[GGA-PBE] tetragonal Ge5SiN8 [#82], +3% equibiaxial strain in (001): volume = 11.6 Å³/atom
[r2SCAN meta-GGA] rhombohedral Ti2Ru4PtAl3 [#160], -3% uniaxial deformation along [0001]: volume = 13.7 Å³/atom
[Stillinger-Weber (force field)] rhombohedral Hg3Zn2Se2Te3 [#160], -2.4% uniaxial deformation along [11-20]: volume = 28.8 Å³/atom
[vdW-DF-cx] hexagonal W3MoS8 [#187]: volume = 17.7 Å³/atom